Simulation summary

At the MS-B86bl level, a Bi dopant on an Al site in Cu3Al in Pmmn, #59 (1 out of 8) shows a N(E) within ~0.4 eV of EF of 0.300 states/eV per atom.
According to LDA, the (101) surface of Pd5Ag in P4/mmm (10.7 Å film) has a N(E) within ~0.2 eV of EF of 1.776 states/eV per atom.
According to PBEsol, Ga3AlBAs5 in Cm has a vL (polycrystal) of 5.363 km/s, a transverse elastic wave velocity in the polycrystal of 3.135 km/s and an elastic Debye temperature θD of 377.4 K.
According to PBEsol, a neutral In interstitial in In3PSb2 in P-3m1 (24-atom cell) has a N(E) within ~0.4 eV of EF of 0.407 states/eV per atom.
At the r2SCAN level, a neutral Mg vacancy in Mg2GeSi2O8 in C2/m (26-atom cell) shows a net spin magnetisation per cell of 2 μB and a maximum spin magnetic moment on a single atom of 0.734 μB.
At the HISS level, V2Co3 in P21/m, #11 shows a theoretical band-gap energy of 0.00 eV.
At the HSE06 level, the (010) surface of Ni3Cu in C2/m (4.9 Å film) (remark: doubtful: the run may have ended in a false, metastable or unconverged electronic or spin state) shows a N(E) within ~0.2 eV of EF of 0.273 states/eV per atom, a spin polarisation near the Fermi level of 12.06 % and a maximum spin magnetic moment on a single atom of 1.056 μB.
At the TM level, the (100) surface of TiV5 in Cmmm, #65 (slab thickness = 4.3 Å) shows a WF of 4.46 eV.
At the r2SCAN level, a S dopant on a Cl site in Tl2TiFCl4 in P4/mmm, #123 (1 out of 16) shows a net spin magnetisation per cell of 3 μB and a maximum spin magnetic moment on a single atom of 0.739 μB.
At the MVS level, WRh in P4/mmm, #123 shows a N(E) within ~0.2 eV of EF of 0.470 states/eV per atom and a mean Fermi velocity ⟨vF⟩ of 7.380 10⁵ m/s.
At the r2SCAN level, a neutral S vacancy (site 4 of 4) in KV5S8 in C2/m, #12 (28-atom supercell) shows a N(E) within ~0.4 eV of EF of 0.390 states/eV per atom, a spin polarisation near the Fermi level of 90.50 %, a net spin magnetisation per cell of 22 μB and a maximum spin magnetic moment on a single atom of 2.095 μB.
At the optB86b-vdW level, neutral interstitial Cu in Ti4Pt4GeSi3 in I-42m, #121 (pure-element reservoirs, 24-atom supercell) (remark: doubtful: it includes the strain energy of another functional's geometry) shows a defect formation enthalpy ΔHf of 1.34 eV.